Simulation summary

- amorphous InGaZnO₄ with a low mass density of 4.75 g cm⁻³, O atom (bonded to 2 Ga and 1 Zn; 2.97 Å from the defect) at interstitial H (charge -1; as a hydroxyl; nearest metals Ga at 2.4 Å, Zn at 2.6 Å, In at 2.6 Å, Ga at 3.0 Å and Ga at 3.1 Å): r2SCAN (remark: not checked against measurements; a learned potential made the glass; metals trap two of the electrons, and in HSE06 such forms are almost never as stable as charge +1; includes a lasting rearrangement of the glass; without the cell's charged background, about 0.2 eV higher per unit of positive charge; with the core hole its sign may differ) initial-state O 1s binding-energy shift (relative to its element's mean in the defect-free film) -0.41 eV, initial-state O 1s binding-energy shift (relative to the same atom without the defect) 0.35 eV